Simulation summary

PET-MAD-S 1.6 (machine-learned potential) gives cubic rubidium strontium rhodium fluoride RbSrRhF6 (space group F-43m, No. 216) a mean atomic volume of 14.6 Å3/atom.